formula  method  remark  bond dissociation energy at 298 K (as an enthalpy) [kJ mol⁻¹]  reaction entropy at 298 K and 1 bar [J/(mol K)]
the gas-phase reaction Hf(NMe2)3(OSiMe3) → Hf(NMe2)3 + OSiMe3  PBE0-D3(BJ)  not checked against measurements  566.6  178